Simulation summary

the study of doping limits (r²SCAN+rVV10, against HSE06's band edges) gives CaPr2Te4 (P2/m) an E_CBM − E_pin for n-type doping of -0.53 eV and a p-type Fermi-level pinning energy above the valence-band maximum of 0.71 eV.
the study of doping limits (r²SCAN, against HSE06's band edges) gives CuInGeS4 (I-4) an E_CBM − E_pin for n-type doping of 0.66 eV and a p-type Fermi-level pinning energy above the valence-band maximum of 0.69 eV.
the study of doping limits (r²SCAN, against HSE06's band edges) gives Sr2Cu2MgO2S2 (I4/mmm) an E_CBM − E_pin for n-type doping of 1.94 eV, a p-type Fermi-level pinning energy above the valence-band maximum of -0.11 eV and a minimum of the electron and hole doping limits of -0.11 eV.
the study of doping limits (r²SCAN+rVV10, against HSE06's band edges) gives CuAuIn2Te2Se2 (C2) an E_CBM − E_pin for n-type doping of 0.29 eV and a p-type Fermi-level pinning energy above the valence-band maximum of 0.08 eV.
the study of doping limits (r²SCAN, against HSE06's band edges) predicts that Sc2TeS2 (Immm) has an E_CBM − E_pin for n-type doping of -0.22 eV and a p-type Fermi-level pinning energy above the valence-band maximum of 0.41 eV.
the study of doping limits (r²SCAN+rVV10, against HSE06's band edges) predicts that AgCd2AlTe4 (I-42m) has an E_CBM − E_pin for n-type doping of 0.665 eV and a p-type Fermi-level pinning energy above the valence-band maximum of 0.37 eV.
the study of doping limits (r²SCAN, against HSE06's band edges) predicts that MgGa2GeN4 (I-42m) has an E_CBM − E_pin for n-type doping of 0.78 eV, a p-type Fermi-level pinning energy above the valence-band maximum of 1.72 eV and a higher of the two doping limits, each measured into the gap from its band edge of 1.72 eV.
the study of doping limits (r²SCAN, against HSE06's band edges) predicts that ordered InAs0.5P0.5 (P-4m2) has an E_CBM − E_pin for n-type doping of -1.15 eV, a p-type Fermi-level pinning energy above the valence-band maximum of -0.50 eV and a higher of the two doping limits, each measured into the gap from its band edge of -0.50 eV.